DFT results

Q: What does ωB97M-V//ωB97X-D3(BJ) give for gaseous Ta(NtBu)(NEt2)2 (name: (tert-butylimido)bis(diethylamido)tantalum) (remark: not checked against measurements)?
A: The VIE is 6.20 eV, the adiabatic ionisation energy to the rearranged cation is 5.65 eV, the E(neutral) − E(anion) with both at the neutral equilibrium geometry is 0.36 eV, the AEA is 0.50 eV and the first VDE of the corresponding monoanion is 0.55 eV.

Q: What does PBE0-D3(BJ)//ωB97X-D3(BJ) give for gaseous Au(N2) (name: (dinitrogen)gold) (remark: not checked against measurements)?
A: The VIE is 9.13 eV, the adiabatic ionisation energy to the rearranged cation is 8.12 eV, the E(neutral) − E(anion) with both at the neutral equilibrium geometry is 2.06 eV, the AEA is 2.08 eV and the first VDE of the corresponding monoanion is 2.09 eV.

Q: What does ωB97M-V//ωB97X-D3(BJ) give for gaseous InH2(OMe) (name: dihydrido(methoxo)indium) (remark: not checked against measurements)?
A: The VIE is 9.57 eV, the adiabatic ionization potential is 8.73 eV, the E(neutral) − E(anion) with both at the neutral equilibrium geometry is 0.04 eV, the AEA is 0.67 eV and the first VDE of the corresponding monoanion is 1.51 eV.

Q: What does PBE0-D3(BJ)//ωB97X-D3(BJ) give for gaseous HfCl4(OH2) (name: aquatetrachlorohafnium) (remark: not checked against measurements)?
A: The VIE is 10.84 eV, the adiabatic ionization potential is 10.01 eV, the E(neutral) − E(anion) with both at the neutral equilibrium geometry is 0.46 eV, the AEA is 0.92 eV and the first VDE of the corresponding monoanion is 1.97 eV.

Task: estimate the r2SCAN-D4//ωB97X-D3(BJ) result for gaseous Ni(C2H4)(CO) (name: carbonyl(ethylene)nickel) (remark: not checked against measurements; the double hybrid and the other functionals disagree).
Answer: VIE 7.83 eV, adiabatic ionization potential 7.73 eV, AEA 0.59 eV and first VDE of the corresponding monoanion 0.83 eV

Q: What does ωB97M-V//ωB97X-D3(BJ) give for gaseous Mo(NtBu) (name: (tert-butylimido)molybdenum) (remark: not checked against measurements; a ground state's spin is unsure)?
A: The VIE is 6.01 eV, the adiabatic ionization potential is 5.99 eV, the E(neutral) − E(anion) with both at the neutral equilibrium geometry is 0.46 eV and the AEA is 0.80 eV.

Task: estimate the B2GP-PLYP-D3(BJ)//ωB97X-D3(BJ) result for gaseous LaCp3 (name: tris(cyclopentadienyl)lanthanum) (remark: not checked against measurements).
Answer: VIE 7.33 eV, adiabatic ionization potential 7.40 eV, E(neutral) − E(anion) with both at the neutral equilibrium geometry 0.28 eV, AEA 0.49 eV and first VDE of the corresponding monoanion 0.42 eV

Q: What does ωB97M-V//ωB97X-D3(BJ) give for gaseous TaMeCl4 (name: tetrachloro(methyl)tantalum) (remark: not checked against measurements)?
A: The VIE is 10.95 eV, the adiabatic ionization potential is 9.13 eV, the E(neutral) − E(anion) with both at the neutral equilibrium geometry is 2.03 eV, the AEA is 2.33 eV and the first VDE of the corresponding monoanion is 2.61 eV.

Q: What does CCSD(T)//ωB97X-D3(BJ) give for gaseous SnCl2Br2 (name: dibromodichlorotin) (remark: not checked against measurements)?
A: The VIE is 11.21 eV, the adiabatic ionization potential is 10.60 eV, the E(neutral) − E(anion) with both at the neutral equilibrium geometry is 1.41 eV, the AEA is 2.50 eV and the first VDE of the corresponding monoanion is 3.54 eV.

Task: estimate the CCSD(T)//ωB97X-D3(BJ) result for gaseous Ge(vinyl)2 (name: divinylgermanium) (remark: not checked against measurements).
Answer: VIE 8.45 eV, adiabatic ionization potential 7.95 eV, E(neutral) − E(anion) with both at the neutral equilibrium geometry 0.81 eV, AEA 0.98 eV and first VDE of the corresponding monoanion 0.96 eV

Q: What does ωB97M-V//ωB97X-D3(BJ) give for gaseous NbOCl3 (name: trichlorooxoniobium) (remark: not checked against measurements)?
A: The VIE is 12.13 eV, the adiabatic ionization potential is 11.64 eV, the E(neutral) − E(anion) with both at the neutral equilibrium geometry is 1.73 eV, the AEA is 2.33 eV and the first VDE of the corresponding monoanion is 2.80 eV.

Task: estimate the PBE0-D3(BJ)//ωB97X-D3(BJ) result for gaseous Zr(O)H (name: hydridooxozirconium) (remark: not checked against measurements).
Answer: VIE 7.12 eV, adiabatic ionization potential 7.05 eV, E(neutral) − E(anion) with both at the neutral equilibrium geometry 1.02 eV, AEA 1.13 eV and first VDE of the corresponding monoanion 1.17 eV

Task: estimate the r2SCAN-D4//ωB97X-D3(BJ) result for gaseous AlMe(Me-amd) (name: (N,N'-dimethylacetamidinato)(methyl)aluminium) (remark: not checked against measurements).
Answer: VIE 6.09 eV, adiabatic ionization potential 5.06 eV, E(neutral) − E(anion) with both at the neutral equilibrium geometry -0.04 eV, AEA 0.26 eV and first VDE of the corresponding monoanion 0.63 eV

Task: estimate the ωB97M-V//ωB97X-D3(BJ) result for gaseous PbOF (name: fluorooxolead) (remark: not checked against measurements).
Answer: VIE 10.58 eV, AEA 2.74 eV and first VDE of the corresponding monoanion 3.12 eV

Task: estimate the r2SCAN-D4//ωB97X-D3(BJ) result for gaseous NbMe4 (name: tetramethylniobium) (remark: not checked against measurements).
Answer: VIE 6.26 eV, adiabatic ionization potential 5.99 eV, E(neutral) − E(anion) with both at the neutral equilibrium geometry 0.34 eV, AEA 0.66 eV and first VDE of the corresponding monoanion 0.92 eV

Q: What does CCSD(T)//ωB97X-D3(BJ) give for gaseous C2F5Cl (name: chloropentafluoroethane)?
A: The VIE is 12.99 eV and the adiabatic ionization potential is 12.15 eV.

Task: estimate the B2GP-PLYP-D3(BJ)//ωB97X-D3(BJ) result for gaseous Ru(C6H6)(cod) (name: (benzene)(1,5-cyclooctadiene)ruthenium) (remark: not checked against measurements).
Answer: VIE 7.08 eV and adiabatic ionization potential 6.50 eV

Task: estimate the B2GP-PLYP-D3(BJ)//ωB97X-D3(BJ) result for gaseous Ir(NH3) (name: ammineiridium) (remark: not checked against measurements; spin-contaminated).
Answer: VIE 6.83 eV, adiabatic ionization potential 6.85 eV and adiabatic electron affinity EA_ad (anion fragments into a weakly bound complex) 0.82 eV

Q: What does PBE0-D3(BJ)//ωB97X-D3(BJ) give for gaseous AlMeCl2 (name: dichloro(methyl)aluminium)?
A: The VIE is 10.89 eV and the adiabatic ionization potential is 10.10 eV.

Task: estimate the r2SCAN-D4//ωB97X-D3(BJ) result for gaseous Nb(NtBu)Cl3 (name: (tert-butylimido)trichloroniobium) (remark: not checked against measurements).
Answer: VIE 9.43 eV, adiabatic ionization potential 8.96 eV, E(neutral) − E(anion) with both at the neutral equilibrium geometry 0.91 eV, AEA 1.50 eV and first VDE of the corresponding monoanion 1.91 eV

Task: estimate the PBE0-D3(BJ)//ωB97X-D3(BJ) result for gaseous SiO(OH) (name: hydroxooxosilicon) (remark: not checked against measurements).
Answer: VIE 10.34 eV, adiabatic ionization potential 9.27 eV, E(neutral) − E(anion) with both at the neutral equilibrium geometry 2.07 eV, AEA 2.42 eV and first VDE of the corresponding monoanion 2.76 eV

Q: What does r2SCAN-D4//ωB97X-D3(BJ) give for gaseous CClI (name: chloroiodomethylene) (remark: this method's mean absolute error is over its lab check's limit)?
A: The VIE is 9.03 eV.

Q: What does r2SCAN-D4//ωB97X-D3(BJ) give for gaseous Ru(O2CH) (name: (formato)ruthenium) (remark: not checked against measurements)?
A: The VIE is 8.08 eV, the adiabatic ionization potential is 7.70 eV and the AEA is 1.23 eV.

Task: estimate the CCSD(T)//ωB97X-D3(BJ) result for gaseous RuCl2(OH) (name: dichloro(hydroxo)ruthenium) (remark: not checked against measurements; a ground state's spin is unsure).
Answer: VIE 9.48 eV, adiabatic ionization potential 9.12 eV, E(neutral) − E(anion) with both at the neutral equilibrium geometry 2.56 eV and AEA 3.12 eV

Q: What does ωB97M-V//ωB97X-D3(BJ) give for gaseous Si5H12 (name: neopentasilane)?
A: The VIE is 9.72 eV and the adiabatic ionization potential is 8.80 eV.

Q: What does B2GP-PLYP-D3(BJ)//ωB97X-D3(BJ) give for gaseous C2H4 (name: ethylene)?
A: The VIE is 10.54 eV and the adiabatic ionization potential is 10.28 eV.

Task: estimate the CCSD(T)//ωB97X-D3(BJ) result for gaseous SiFClBrI (name: bromochlorofluoroiodosilane).
Answer: VIE 10.26 eV and adiabatic ionization potential 10.01 eV

Q: What does r2SCAN-D4//ωB97X-D3(BJ) give for gaseous SiH3Me (name: methylsilane) (remark: not checked against measurements)?
A: The VIE is 11.45 eV and the adiabatic ionization potential is 10.27 eV.

Task: estimate the B2GP-PLYP-D3(BJ)//ωB97X-D3(BJ) result for gaseous PtH2 (name: platinum dihydride) (remark: not checked against measurements).
Answer: VIE 9.22 eV, adiabatic ionization potential 9.22 eV, E(neutral) − E(anion) with both at the neutral equilibrium geometry 0.45 eV and AEA 0.81 eV

Task: estimate the r2SCAN-D4//ωB97X-D3(BJ) result for gaseous Si(iPr)Cl3 (name: trichloro(isopropyl)silane) (remark: not checked against measurements).
Answer: VIE 10.19 eV, adiabatic ionization potential 9.38 eV and first VDE of the corresponding monoanion 2.48 eV

Task: estimate the B2GP-PLYP-D3(BJ)//ωB97X-D3(BJ) result for gaseous Zr(OiPr)4 (name: tetraisopropoxozirconium) (remark: not checked against measurements).
Answer: VIE 9.17 eV and adiabatic ionization potential 8.64 eV

Q: What does B2GP-PLYP-D3(BJ)//ωB97X-D3(BJ) give for gaseous Nb(O)Me2 (name: dimethyloxoniobium) (remark: not checked against measurements)?
A: The VIE is 7.47 eV, the adiabatic ionization potential is 7.24 eV and the E(neutral) − E(anion) with both at the neutral equilibrium geometry is 0.77 eV.